{"formula": "HfO₂ in the orthorhombic Pbcn structure with 3.12% Al and 3.12% V substitution on the cation sublattice", "case": "stress-free, one quasi-random Hf30AlVO64 cell", "xc": "DFT (r2SCAN)", "remark": "not checked against measurements", "energy relative to the polar Pca21 phase [meV per formula unit]": -8.2}
{"formula": "antipolar orthorhombic (Pbca) ZrO2 with Na on 6.25% of the cation sites and compensating vacancies on 4.69% of the O sites", "case": "stress-free, one quasi-random Zr30Na2O61 cell", "xc": "HSE06 on r2SCAN+rVV10 geometries", "remark": "not checked against measurements", "energy relative to the polar Pca21 phase [meV per formula unit]": -19.2}
{"formula": "t-Hf₀.₂₅Zr₀.₇₅O₂:Gd (P42/nmc) with 12.5% Gd on the cation sublattice and 3.12% charge-compensating V_O on the O sublattice", "case": "stress-free, one quasi-random Zr21Hf7Gd4O62 cell", "xc": "HSE06 on r2SCAN+rVV10 geometries", "remark": "the same calculation in r2SCAN+rVV10 missed its lab check; the polar phase is strongly distorted; a more distorted form of the stress-free polar phase is lower", "energy relative to the polar Pca21 phase [meV per formula unit]": -48.3}
{"formula": "P21/c Hf₀.₅Zr₀.₅O₂ with N and F substituting for 1.56% and 1.56% of the anions respectively", "case": "stress-free, one quasi-random Hf16Zr16O62NF cell", "xc": "DFT (r2SCAN)", "remark": "not checked against measurements", "energy relative to the polar Pca21 phase [meV per formula unit]": -58.2}
{"formula": "antipolar HfO₂ (orthorhombic, Pbca, No. 61) with cation-site occupancies of 12.5% Y and 6.25% Ti and a compensating O-site vacancy fraction of 3.12%", "case": "stress-free, one quasi-random Hf26Y4Ti2O62 cell", "xc": "DFT (PBEsol)", "remark": "not checked against measurements; the polar phase is strongly distorted", "energy relative to the polar Pca21 phase [meV per formula unit]": -8.4}